monoclinic Cd1 Cl8 Cu3 [C2/m] was studied in r2SCAN+rVV10 shifted to the HSE06 gap, where its refractive index at long wavelengths equals 1.96, its electronic permittivity equals 3.85, its refractive index at 589 nm equals 2.07, its birefringence at long wavelengths equals 0.291, its birefringence at 589 nm equals 0.358 and its onset of direct absorption at 1 per μm equals 2.55 eV.